diamond cubic Si (Fd-3m), B on Si's site next to interstitial F, charge 0 by r2SCAN meta-GGA (remark: such values missed their lab check; one k-point can split like atoms by about 0.3 eV; the frozen core may make Si's shifts 10 to 20% too large) -> initial-state Si 2p core-level binding energy shift relative to the pristine crystal for an atom 1.2 Å from the defect center 1.03 eV, initial-state Si 2p BE shift vs. the perfect crystal (avg. of 2 atoms, 2.6 Å from defect center) 0.03 eV, initial-state Si 2p core-level binding energy shift relative to the pristine crystal for an atom 3.0 Å from the defect center 1.17 eV, initial-state Si 2p BE shift vs. the perfect crystal (avg. of 2 atoms, 3.1 Å from defect center) -0.02 eV, initial-state Si 2p core-level binding energy shift relative to the pristine crystal for an atom 3.3 Å from the defect center -0.05 eV, initial-state Si 2p BE shift vs. the perfect crystal (avg. of 2 atoms, 3.7 Å from defect center) 0.02 eV